When RbK3Zn2Pb2 in Pm is calculated with HSE, the calculated energy band gap is 0.5 eV. We ran HSE on Ba₃Sc₂O₅I₂ in I4/mmm and found that its calculated energy band gap is 4.9 eV. When LiCe(CN2)2 in P21/m is calculated with HSE, the calculated energy band gap is 3.7 eV. We ran r²SCAN on LaAu₆In in Pmm2 and found that its calculated energy band gap is 0.0 eV. We ran r²SCAN on Ba2Pd5Sn3 in Ibam and found that its calculated energy band gap is 0.0 eV. We ran r²SCAN on CaZn(SO4)2 in C2/m and found that its calculated energy band gap is 5.8 eV. When Cs₂U₃PuO₁₂ in R3̄m is calculated with HSE, the calculated energy band gap is 3.2 eV. We ran r²SCAN on CeZrN₂Te in P2₁/m and found that its calculated energy band gap is 0.5 eV.